Compound, Case, Functional, Remark, Mean ICOHP of the intact back bonds to Ni before the modification (lifted surface Al bonded to 2 F of the added atoms) [eV], Mean ICOHP of the intact back bonds to Ni after the modification (lifted surface Al bonded to 2 F of the added atoms) [eV]
clean NiAl(110) surface after uptake of 13.0 F atoms/nm², 0.92 nm² cell, r2SCAN+rVV10, "a rebuilt layer, which a real surface needn't reach; from a provisional projection", -1.42, -2.56